First-principles data

the (100) AlCuAg surface [Imm2] (4.5 Å film) was studied in DFT (PBEsol), where its work function φ equals 4.38 eV.